First-principles data

r2SCAN+rVV10 with HSE06 band edges gives O on I's site in TmOI in P4/nmm an emission width at 300 K (electron capture at charge 0) of 0.72 eV. HSE06 hybrid DFT predicts that a Ga vacancy defect adjacent to Be incorporated on the Ga sublattice in beta-gallia (remark: Be_Ga–v_Ga can rearrange into a lower defect) has a net spin moment (charge -2) of 2 μB and a net spin moment (charge -3) of 1 μB.